Computed values

With r²SCAN+SOC, we obtain for tetragonal CaInAs (P4/nmm, tetragonal) a density of electronic states g(E) within roughly 0.2 eV on either side of the Fermi level of 0.274 states/eV per atom.